{"formula": "monoclinic YTa3O9", "sg": "P21/m", "xc": "a calculation of effective masses (r2SCAN on HSE06's structure, without spin-orbit coupling)", "m*e along the lightest axis [mₑ]": 0.64, "m*e along the heaviest axis [mₑ]": 2.59, "conduction-band density of states effective mass [mₑ]": 1.17, "energy separation to the next conduction band at the CBM [eV]": 0.29, "minimum CB to CB+1 separation ΔE_min around the CBM [eV]": 0.15, "energy separation between the CBM and the opposite-spin conduction band edge [eV]": 0.00}
{"formula": "La5Os2O12", "sg": "C2/m", "xc": "r2SCAN", "rigidity modulus [GPa]": 60, "modulus of elasticity in tension [GPa]": 159}
{"formula": "Hg2BeTe3", "sg": "Cmc21", "xc": "r2SCAN", "ρ [g/cc]": 7.22, "decomposition energy (negative if stable) [meV atom⁻¹]": 18, "E_coh per atom [eV per atom]": 2.19}
{"formula": "tetragonal Mg3ZnO4", "sg": "I4/mmm", "xc": "r2SCAN", "formation energy from the elements [eV per atom]": -2.64}
{"formula": "antifluorite K2O(211) surface", "sg": "Fm-3m", "xc": "r2SCAN+rVV10", "surface energy [J m⁻²]": 0.50}
{"formula": "tetragonal GaAlSb2", "sg": "I-42d", "case": "temperature: 300", "xc": "r2SCAN+rVV10", "κL along c at room temperature (r2SCAN-BTE) [W/m-K]": 40.07}
{"formula": "orthorhombic BiMnAlO5", "sg": "Pbam", "case": "gap: HSE06, wavelength: 589, thickness: 500", "xc": "r2SCAN+U with independent particles and HSE06's gap, at 589 nm", "sub-direct-gap refractive index n(589 nm)": 2.50, "optical birefringence at λ = 589 nm (provided ħω is below the direct bandgap)": 0.105}
{"formula": "monoclinic Ag2ZnSiSe4", "sg": "Pc", "xc": "r2SCAN", "rigidity modulus [GPa]": 17, "modulus of elasticity in tension [GPa]": 47}
{"formula": "Ca3Ni4Sn4", "sg": "Immm", "xc": "r2SCAN", "formation energy from the elements [eV per atom]": -0.37}
{"formula": "Y5Ni2Bi", "sg": "I4/mcm", "xc": "the bands' velocities (r2SCAN, with PBEsol's spin-orbit correction)", "ħω_p (r²SCAN) [eV]": 1.76}
{"formula": "Sm2O2(CN2)", "sg": "P-3m1", "xc": "r2SCAN", "ρ [g/cc]": 5.90, "decomposition energy (negative if stable) [meV atom⁻¹]": -74}
{"formula": "Co6Si2B", "sg": "P-62m", "case": "j: 1.3, double counting: fixed, bands: r2scan, kelvin: 600", "xc": "r2SCAN+DMFT at 600 K with J = 1.3 eV and a fixed double counting", "change in resistivity ρ on lowering the assumed scattering rate from Γ to Γ/10 [%]": 35, "electronic contribution to the thermal conductivity of the paramagnetic phase at 600 K (DMFT) [W/m-K]": 18.4}
{"formula": "Nd3Cu4Sn2Ge2", "sg": "Immm", "xc": "r2SCAN", "remark": "4f moments left out", "net magnetization [μB per atom]": 0.00}
{"formula": "orthorhombic Pd5Au(151) surface", "sg": "Cmmm", "xc": "r2SCAN+rVV10", "work function φ [eV]": 5.19}
{"formula": "V2O3F3", "sg": "P1", "xc": "r2SCAN+U", "bulk elastic modulus [GPa]": 29}
{"formula": "trigonal Ga2TeS", "sg": "P3m1", "xc": "vdW-DF-cx", "calculated Eg [eV]": 0.76}